First-principles data

| Formula | Symmetry | Case | Functional | Remark | Lowest resonant phonon-scattering frequency (sharp or broad, from the scattering phase shifts) [THz] |
|---|---|---|---|---|---|
| 4H-SiC | - | antimony incorporated on the silicon sublattice, 4H polytype, hexagonal (h) Si site, charge +1 | PBEsol (partly with r2SCAN force constants) + T-matrix | not checked against measurements; the defect's scattering is probably a little low; a charged defect's resonance can depend on the cell's size; from a small supercell, whose images affect the defect strongly | 4.7 |
| ZnInGaO4 | R3m, no. 160 | yttrium incorporated on the zinc sublattice, ordered model, charge +1 | HSE06 (partly with r2SCAN force constants) + T-matrix | not checked against measurements; the defect's scattering is probably a little low; a charged defect's resonance can depend on the cell's size; the real, disordered material conducts heat much less well | 5.5 |